crystal	symmetry	case	method	result
Pb₂SSe₂Sn₂Te	Cm, #8	ε_biax = +3% in the (001) plane, all other strains zero	PBEsol	calculated smallest direct gap 0.160 eV
B3As2Sb	I-4m2	-	OFR2	volume 15 Å³ per atom